First-principles data

r²SCAN+D3(BJ) predicts that Sb$_2$Sc$_2$SeS$_3$Te$_2$ (space group Cm) has a calculated band gap of 0.85 eV.
r²SCAN+D4 gives NaAgO$_2$ (space group C2/c) a calculated band gap of 1.44 eV.
mTASK predicts that Ba$_4$RhAsBrCl (space group P2/m) (under uniaxial strain of +2% in the [010] direction) has a calculated band gap of 1.90 eV.
HSE06 hybrid DFT predicts that Sc$_7$GaN$_8$ (space group Cmmm) has a calculated band gap of 1.33 eV.